Within DFT (r2SCAN), the (100) Cu₂InAlSe₃S surface in P1 (Cu-terminated, with Se beneath, from the bulk band edges) is found to have an EA of 4.45 eV.
Within hybrid DFT (HSE06), the (101) surface of CuZnF4 in C2/c (ending in 2 F over CuZn, from the bulk band edges) is found to have an EA of 4.34 eV.
the (10-11) CaZn₃(CO₃)₄ surface in R32 (terminated by 2 O, with Zn beneath, from the bulk band edges) was studied in DFT (r2SCAN), where its EA equals 2.53 eV.
Within hybrid DFT (HSE06), the (001) surface of Ba-In-Sn compound Ba₂InSn in P2₁/m (Ba-terminated, with Sn beneath, from the bulk band edges) is found to have an EA of 1.58 eV.
Within DFT (r2SCAN), the (10-10) 3R beta-CuSCN surface (CuSCN-terminated, with CuSCN beneath, from the bulk band edges) is found to have an EA of 2.61 eV.
Within r2SCAN+rVV10, the (111) TlHgAsS₃ surface in Cmce (terminated by S (out of TlS), with Hg, S, As (out of AsS), S (out of AsS), As (out of AsS), S, Hg, S (out of AsS), Tl, Tl (out of TlS) and S beneath, from the bulk band edges) is found to have an EA of 4.50 eV.
the (1-11) BaSb₂F₁₂ surface in P-1 (F-terminated, with F and F beneath, from the bulk band edges) was studied in hybrid DFT (HSE06), where its EA equals 4.35 eV.
Within hybrid DFT (HSE06), the (211) surface of Y3Cu3Sb4 in I-43d (ending in Cu over Sb, from the bulk band edges) is found to have an EA of 4.65 eV.
Within DFT (r2SCAN), the (01-12) surface of barium lanthanum iridium oxide Ba₃LaIrO₆ in R-3c (terminated by half a plane of BaLa, with O beneath, from the bulk band edges) (remark: The ionisation energy lies outside the usual range, so it may be wrong) is found to have an EA of -0.74 eV.
the (101) Sr₂Fe₂OSe₂F₂ surface in I4/mmm (Sr-terminated, with F beneath, from the bulk band edges) was studied in hybrid DFT (HSE06), where its EA equals 0.93 eV.
Within hybrid DFT (HSE06), the (10-12) surface of potassium scandium molybdenum oxide KScMo₂O₈ in P-3m1 (terminated by half a plane of O, with half a plane of O and MoO₂ beneath, from the bulk band edges) is found to have an EA of 3.61 eV.
the (10-1) CaY₂Se₂S₂ surface in P2/m (terminated by half a plane of YS₂, with Se beneath, from the bulk band edges) was studied in hybrid DFT (HSE06), where its EA equals 4.20 eV.